Hf3TiC4 (space group Cmmm), Nb substituting for Hf (site 2 of 2), 16.7% Nb; PW91; density of states within about 0.4 eV of the Fermi level: 0.186 states/eV per atom
SnSi3 (space group C2/m); DFT (LDA); bulk modulus: 80 GPa
Ta3Al5 (space group Pmmm), point defect V_Ta× (next to 10 Al and 2 Ta), supercell of 32 atoms; DFT-r2SCAN; mean outward shift of the defect site's first shell of neighbours: -0.038 Å; largest shift of a host atom: 0.112 Å
NaCrSe2, slab model of the (11-20) surface, ca. 8 Å thick, in the ordered crystal's own setting, outermost Na sites occupied by Cu; DFT-HSE06; net magnetic moment: 0.8 μB/atom
CoSn2, slab model of the (101) surface, approximately 8 Å thick; DFT-PBEsol; work function: 4.4 eV
Pb2SeTe (space group R-3m), (11-20) surface, 6.6 Å film; DFT-PBEsol; surface energy: 0.5 J/m2
Hg4ZnSe5 (space group R3m); DFT-PBE; formation energy: -0.3 eV/atom
NiPSeS2, nanosheet; PET-OMat-S (machine-learned potential) (remark: not the ground state; doubtful: the cell and its end members may not have kept one structure); energy of mixing from NiPS3 and NiPSe3 as such sheets: 7.513 meV/atom
MgZnI4 (space group P2/m); HSE06@PBE; computed band gap: 2.9 eV
LaYSc2O6 (space group Cm), (010) surface, film thickness 6.8 Å; DFT-PBEsol; electron affinity: 1.7 eV
Sn3ZnO4 (space group I4mm), nanosheet, 1 layer thick; PBE0@PBE; computed band gap: 4.2 eV
InGaAlP3 (space group P3m1); DFT-PBE; lowest optical phonon at the zone centre (negative if imaginary): 58.48 cm⁻¹